TiIr, (010) slab, film thickness ca. 8 Å, Miller indices {110} referred to the underlying tetragonal lattice by rev-vdW-DF2 => density of states within about 0.2 eV of the Fermi level 1.045 states/eV per atom
FeAsSb (space group P2/m, monoclinic) by r²SCAN => lattice constant a 5.542 Å, lattice constant b 3.032 Å, lattice constant c 6.266 Å, density 7.973 g/cm³, mean distance to the nearest neighbour 2.455 Å, mean distance from Sb to its 4 nearest neighbours 2.560 Å
RbTl3Ta2S2Br10 (space group Pmm2, orthorhombic) by PBEsol => formation energy -1.09 eV per atom
CaPdAlSi2 (space group I-4m2, tetragonal) by PBEsol => calculated band gap 0.00 eV
La4Ni3Sb8 (space group P-4m2, tetragonal), V_Sb× (site 3 of 4), 30 atoms per supercell, pure elements as reference by r2SCAN+rVV10 (remark: doubtful) => formation energy 3.04 eV
Ti3Ta2Nb2N7 (space group Cm), neutral Ti vacancy (site 1 of 3), 42-atom cell, from the pure elements by HSE06 (remark: doubtful: it includes the strain energy of another functional's geometry) => formation energy 3.21 eV
FeCo4Ge, (100) slab, about 15 Å thick, orientation given in the ordered crystal's axes, with nickel in place of the outermost cobalt by PBEsol => calculated band gap 0.00 eV
YLuH2O2S2 (space group Pm) by LAK => mean electron effective mass 1.28 electron masses
VMn2Al5 (space group I4/mmm, tetragonal) by SevenNet-0 (machine-learned potential) (remark: doubtful: it relaxed to a cell whose proportions differ from the given one's by over 8%) => lowest optical phonon at the zone centre (negative if imaginary) 121.6 cm⁻¹
KNaMnH6 (space group F-43m, cubic) by vdW-DF-cx+SOC (remark: doubtful) => mean electron effective mass 2.62 electron masses
Ti8Si2CN3 (space group Cm, monoclinic) by GFN1-xTB (tight binding) (remark: doubtful: it includes the strain energy of another functional's geometry) => energy of mixing from Ti4SiN2 and Ti4SiC2 in the Cmcm structure -7.425 meV/atom
Li4ZrTiO6 (space group C2, monoclinic) by r²SCAN => mean electron effective mass 1.10 electron masses
Ru2RhNi2Al5 (space group P4mm, tetragonal) by LDA => density of states within about 0.4 eV of the Fermi level 0.464 states/eV per atom
TaSeS (space group Pm, monoclinic) by rev-vdW-DF2 => formation energy -1.00 eV per atom
Nb3IrPt2 (space group P4/mmm, tetragonal) by PBEsol => bulk modulus 264 GPa
CrIr (space group P4/mmm), (101) surface, 4.3 Å film by vdW-DF (remark: doubtful: it includes the strain energy of another functional's geometry) => surface energy 2.26 J/m²
(001) NbCoSi surface (space group P4/nmm, tetragonal), t_film = 6.2 Å by PBEsol => calculated band gap 0.00 eV
In6Ga2As7Sb (space group Cm, monoclinic), Sb_In× (site 3 of 6), 48 atoms per supercell, pure elements as reference by HSE06 (remark: doubtful: it includes the strain energy of another functional's geometry) => formation energy 2.19 eV
NaB6C (space group Amm2, orthorhombic) by PBEsol => transverse speed of sound in a polycrystal 8.249 km/s, elastic Debye temperature 1349 K
HgZn5S6 (space group P3m1), P substituting for S (site 5 of 6), 1 in 24 by MACE-MPA-0 (machine-learned potential) => substitution energy 1.51 eV
Sr2CoCuP2 (space group P-6m2), (11-20) surface, 3.9 Å film by MACE-MPA-0 (machine-learned potential) => surface energy 0.91 J/m²
Ti2NbZn (space group I4/mmm, tetragonal), N_i×, 36 atoms per supercell, pure elements as reference by WC (remark: doubtful: it includes the strain energy of another functional's geometry) => formation energy -3.38 eV
InRhCu10 (space group Cm) by optPBE-vdW (remark: doubtful: it includes the strain energy of another functional's geometry) => formation energy 0.03 eV per atom
(10-11) Fe3AlGe surface (space group R-3m, rhombohedral), t_film = 16.8 Å by PBEsol => density of states within about 0.2 eV of the Fermi level 0.603 states/eV per atom, spin polarisation near the Fermi level -28.06 %, largest spin moment on one atom 2.079 μB